{"formula": "PtPd₂NiSi₄", "sg": "Pm, #6", "xc": "MACE-MPA-0 (machine-learned potential)", "arithmetic mean of the Voigt and Reuss shear moduli [GPa]": 65.88, "Hill Young's modulus EH [GPa]": 173.5, "Poisson's ratio (Voigt–Reuss–Hill average)": 0.317, "polycrystalline longitudinal elastic wave velocity vl [km s⁻¹]": 5.400, "polycrystalline transverse sound velocity [km s⁻¹]": 2.796, "Debye characteristic temperature from elastic data [K]": 384.2}
{"formula": "ordered Hf₀.₄Zr₀.₄Ti₀.₂N", "sg": "Immm, #71", "case": "-3% biaxial strain in the (010) plane", "xc": "DFT (r2SCAN)", "atomic volume [Å3/atom]": 11}